First-principles data

Calculations on Cu2Zn (P-3m1) with phonons alone in r2SCAN, at 300 K yield an electron λ$_{mfp}$ (300 K, r2SCAN, any SOC correction applied) of 24.9 nm and a phonon-limited electrical resistivity at 300 K of 3.28 micro-ohm cm. Calculations on ZnCd$_2$Te$_2$Se (#36) with HSE06 yield a computed band gap of 1.75 eV. Calculations on ZnCN$_2$ (zinc cyanamide) (#122) with Meep, on r2SCAN with the gap of HSE06 yield a metalens zone efficiency at 532 nm of 20.2 %. Calculations on Nd₂RuC₄ (Ibam, No. 72) with r2SCAN yield an imaginary part of the interband dielectric function averaged over 800–2500 nm of 18.0, a mean absorption cross section per unit volume of a small sphere in water at wavelengths from 700 to 1350 nm of 5.82 μm² per μm³ and a mean absorption cross section per unit volume of a small sphere in water at wavelengths from 400 to 700 nm of 14.8 μm² per μm³. With r2SCAN, we obtain for IrPrSb (#62) a ΔH$_f$ of -0.96 eV/atom. Calculations on W$_2$Si (#140) with r2SCAN yield a pressure coefficient of the highest zone-center phonon frequency of 3.00 cm⁻¹ per GPa, a mode Grüneisen parameter of the highest-frequency zone-center phonon of 1.80, a pressure slope dν/dP of the highest-wavenumber Raman band of 2.30 cm⁻¹ per GPa, a lowest Grüneisen coefficient of Brillouin-zone-centre vibrations with frequencies exceeding 50 cm⁻¹ of 1.44, a bulk modulus B under hydrostatic conditions of 300 GPa and a maximum zone-center phonon frequency without the nonanalytic correction of 499 cm⁻¹. With r2SCAN+rVV10, we obtain for TaY$_2$LaO$_7$ (#63) a V/N of 13.7 A^3/atom. Calculations on Nd₃AlGe₃ (Cmcm, No. 63) with r2SCAN (remark: 4f levels left out) yield a computed band gap of 0.00 eV. With Boltzmann equation in r2SCAN, with S's mass set to 16, we obtain for tetragonal ZrOS (P4/nmm) (temperature: 300, grain: 20, mass of: S, mass: 16.0) a Tr(κ$_{ph}$)/3 at T = 300 K from the phonon Boltzmann equation at the r2SCAN level, with one atomic species assigned a different mass of 17.89 W/m·K, a largest eigenvalue of κ$_{lat}$ (r2SCAN, phonon BTE, T = 300 K, one element's mass altered) of 20.43 W/m·K, a minimum over directions of the lattice thermal conductivity κ$_l$ at 300 K from r2SCAN Boltzmann transport with mass substitution on one element of 12.82 W/m·K, a r2SCAN-BTE phonon thermal conductivity anisotropy factor (highest/lowest direction) at 300 K after changing the atomic mass of one element of 1.59, a direction-averaged κ$_L$ at 300 K without isotope scattering (r2SCAN phonon BTE, modified atomic mass for one element) of 18.25 W/m·K and an average frequency-normalised phonon broadening at 300 K from Boltzmann transport in r2SCAN with a modified mass for one element of 1.07 %. With r2SCAN, we obtain for Zr$_4$CuS$_8$ (#216) a V/N of 21.8 A^3/atom. Calculations on In$_6$S$_7$ (hexaindium heptasulfide) (#11) (temperature: 800) with PET-MAD yield a max(α$_a$, α$_b$, α$_c$) − min(α$_a$, α$_b$, α$_c$) for 300–800 K (MD, universal ML potential) of 3.8 10⁻⁶/K. With r2SCAN, we obtain for NbMgSmCaO$_6$ (#7) a highest principal lattice thermal conductivity (LTC) at 300 K from an r2SCAN phonon BTE calculation of 3.65 W/m·K.